At the r²SCAN level, neutral antisite selenium on the tellurium sublattice (site 2 of 4) in In6GaTe4Se3 (Cm, no. 8) (42-atom simulation cell) shows an electronic density of states near the Fermi level (within about 0.4 eV) of 0.366 states/eV per atom.
According to r²SCAN, Ru2Ni3Si5 (Cmmm, no. 65) has an electronic density of states near the Fermi level (within about 0.4 eV) of 0.328 states/eV per atom.
At the HSE12s level, TiSnPt2Se8 (C2/m, no. 12) shows an electronic density of states near the Fermi level (within about 0.4 eV) of 0.140 states/eV per atom.
At the HISS level, silver at the copper position in Ti6CuZn (P4/mmm, no. 123) (substituted fraction x = 1/4) shows an electronic density of states near the Fermi level (within about 0.4 eV) of 0.840 states/eV per atom.
At the vdW-DF2 level, iron at the palladium position (site 2 of 2) in Pd2Al (Pnma, no. 62) (substituted fraction x = 1/16) shows an electronic density of states near the Fermi level (within about 0.4 eV) of 0.415 states/eV per atom, a spin polarization around the Fermi energy of -19.95 %, a net spin magnetisation per cell of 2.952 μB and a highest spin moment of any atom of 2.780 μB.
At the HSE level, fluorine at the nitrogen position (next to 3 Hf and 3 Sc) in Sc3Hf2N4 (C2/m, no. 12) (substituted fraction x = 1/12) shows an electronic density of states near the Fermi level (within about 0.4 eV) of 0.256 states/eV per atom.
At the r²SCAN level, Y4SiAs2Se (I-4m2, no. 119) shows an electronic density of states near the Fermi level (within about 0.4 eV) of 0.150 states/eV per atom.
According to r²SCAN+rVV10, Sc3ZnO (Pm-3m, no. 221) has an electronic density of states near the Fermi level (within about 0.4 eV) of 0.432 states/eV per atom.
At the BLYP level, Ca2IrZn6 (P-3m1, no. 164) shows an electronic density of states near the Fermi level (within about 0.4 eV) of 0.380 states/eV per atom.
At the OFR2 level, tantalum at the zirconium position in Zr4Ru7Si6 (Im-3m, no. 229) (substituted fraction x = 1/8) shows an electronic density of states near the Fermi level (within about 0.4 eV) of 0.634 states/eV per atom.
At the r²SCAN level, Sb substituting for Se (3-fold site) in Ti4MnSe8 (R-3m) (1 in 16) shows an electronic density of states near the Fermi level (within about 0.4 eV) of 0.487 states/eV per atom, a spin polarization around the Fermi energy of -7.12 %, a net spin magnetisation per cell of 8.615 μB and a highest spin moment of any atom of 4.143 μB.
At the DFT-LDA level, Cu3AsS4 (P-43m, no. 215) shows an electronic density of states near the Fermi level (within about 0.4 eV) of 0.419 states/eV per atom.
At the rev-vdW-DF2 level, a neutral Sr vacancy (site 2 of 2) in Sr3Al2SnO9 (P-3m1) (45-atom cell) shows an electronic density of states near the Fermi level (within about 0.4 eV) of 0.691 states/eV per atom.
At the GGA-PBEsol level, cobalt at the aluminum position in AlB2 (P6/mmm, no. 191) (substituted fraction x = 1/18) (remark: doubtful) shows an electronic density of states near the Fermi level (within about 0.4 eV) of 0.139 states/eV per atom and a net spin magnetisation per cell of 1.831 μB.
According to DFT-LDA, YAuAgAl (F-43m, no. 216) has an electronic density of states near the Fermi level (within about 0.4 eV) of 0.387 states/eV per atom.
At the GGA-PBEsol level, Ag substituting for Au in YPtAuIn (F-43m) (1 in 8) shows an electronic density of states near the Fermi level (within about 0.4 eV) of 0.462 states/eV per atom.